Computed values

CsRbAu2 (space group P-62m) by DFT (PBE) → formation energy from the elements -0.29 eV/atom